* ordered Cd0.5Mg0.5S0.25Se0.75 (P3m1, No. 156): r2SCAN+D3(BJ) hole mass (harmonic mean over directions) 0.471 m_e
* ZnPt2Au (I-4m2, No. 119), -1% biaxial strain in the (001) plane: MACE-MPA-0 (machine-learned potential) lowest optical phonon at the zone centre (negative if imaginary) 69.08 cm⁻¹
* Ga2Ir2YMg (P-3m1, No. 164), -1% biaxial strain in the (0001) plane: r2SCAN meta-GGA volume 17.4 Å³/atom
* La3ZnCdSn2 (Imm2): TM density of states within about 0.4 eV of the Fermi level 0.894 states/eV per atom
* ordered Sn0.4Si0.1Ge0.5 (Imm2, No. 44), -1% biaxial strain in the (010) plane: GFN1-xTB (tight binding) volume 26.9 Å³/atom
* ZnAg2SiTe4 (I-42m, No. 121): rev-vdW-DF2 highest zone-centre vibration of the computed cell 324.4 cm⁻¹
* CaGe3S4 (Pm, No. 6), -2.4% biaxial strain in the (010) plane: DFT-LDA (remark: doubtful: the cells may differ in a second way, such as a distortion that only some of them made, so their differences needn't come from the stated change) energy relative to the unstrained cell 2.176 meV/atom
* FePS (P21/c, No. 14): GGA-PBEsol volume 12.6 Å³/atom
* Al5Ir3 (P2/m, No. 10): GGA-PBEsol density of states within about 0.2 eV of the Fermi level 0.338 states/eV per atom, shear modulus (Hill average) 52.40 GPa, Young's modulus (Hill average) 138.7 GPa, Poisson's ratio (Hill average) 0.323, longitudinal speed of sound in a polycrystal 4.609 km/s, transverse speed of sound in a polycrystal 2.355 km/s
* Cr3Ti (Immm, No. 71): revTPSS density of states within about 0.2 eV of the Fermi level 0.829 states/eV per atom, mean Fermi velocity 3.458 10⁵ m/s
* ordered W1.5Mo1.5Pt (P-4m2, No. 115): EAM (force field) elastic constant C44 55.70 GPa, Poisson's ratio (Hill average) 0.397, longitudinal speed of sound in a polycrystal 3.669 km/s, transverse speed of sound in a polycrystal 1.514 km/s, elastic Debye temperature 198.8 K
* NiLaSr2 (P4mm, No. 99), on the lattice of Ca2LaNi: vdW-DF-cx density of states within about 0.2 eV of the Fermi level 0.807 states/eV per atom, mean Fermi velocity 2.620 10⁵ m/s
* Zn3LaSi (P4mm, No. 99): GGA-PBEsol lowest optical phonon at the zone centre (negative if imaginary) 68.73 cm⁻¹, resistivity from phonons at 300 K (in the basal plane) 27.17 μΩ cm, resistivity from phonons at 300 K (along c) 23.94 μΩ cm, electron-phonon coupling constant λ 0.409, electrons' mean free path at 300 K 8.875 nm
* Bi4YLa3 (Cmmm, No. 65), +4.5% shear strain between [100] and [001]: PET-OMat-S (machine-learned potential) (remark: without LO-TO splitting) highest zone-center phonon frequency 144 cm-1
* beta-KrF2: HSE06 hybrid DFT calculated band gap 4.79 eV
* AlAg2BSe4 (I-4, No. 82): DFT-LDA formation energy -0.30 eV/atom
* MoHfN2 (P-6, No. 174): HSE06 hybrid DFT density of states within about 0.4 eV of the Fermi level 0.151 states/eV per atom
* RhCo (Amm2, No. 38), on the lattice of FeCo: GGA-PBEsol mean distance to the nearest neighbour 2.367 Å, mean distance from the Rh site to its 12 nearest neighbours 2.424 Å
* VTe2 (R3m): DFT-LDA net magnetic moment 0.26 μB/atom
* SrB2PtO6 (R-3), at 4 GPa: revPBE0 calculated smallest direct gap 5.075 eV
* InWHf2 (P4/mmm, No. 123): SCAN+rVV10 volume 19.4 Å³/atom
* TlHgCuTe3 (Cm, No. 8): vdW-DF-cx volume 33.0 Å³/atom
* ZnRbSbCl6 (P312, No. 149): HSE06 hybrid DFT density 2.805 g/cm³, mean distance to the nearest neighbour 2.602 Å, lattice constant a 6.727 Å, lattice constant c 7.333 Å, mean distance from the Zn site to its 6 nearest neighbours 2.488 Å
* CdNi4Sc (F-43m, No. 216): GGA-PBEsol phonon-limited resistivity at 300 K 12.4 μΩ cm
* InAl3P3Bi (P3m1, No. 156), at 1.5 GPa: r2SCAN meta-GGA volume 23.9 Å³/atom
* IrCsTe2 (R-3m, No. 166): HSE06 hybrid DFT calculated band gap 1.59 eV
* BiAuCa2 (Fm-3m, No. 225), -2.25% biaxial strain in the (001) plane: SOGGA lowest optical phonon at the zone centre (negative if imaginary) 36.79 cm⁻¹
* Y2AsTe (R3m, No. 160): HSE06 hybrid DFT calculated band gap 0.00 eV
* SrMgS2O8 (R-3): GGA-PBEsol formation energy -2.17 eV/atom
* YBS3 (C2/m, No. 12), +2.25% biaxial strain in the (001) plane: PET-OMAD-S (machine-learned potential) lowest optical phonon at the zone centre (negative if imaginary) 109.3 cm⁻¹
* Mg4IrPtAl2 (P-6m2): PET-OMat-S (machine-learned potential) shear modulus (Hill average) 47.33 GPa, Young's modulus (Hill average) 121.0 GPa, elastic constant C11 174.8 GPa, elastic constant C12 85.77 GPa, elastic constant C13 50.36 GPa, elastic constant C33 123.0 GPa
* ZnPtGe4N4 (P42/mcm, No. 132): GGA-PBEsol volume 31.2 Å³/atom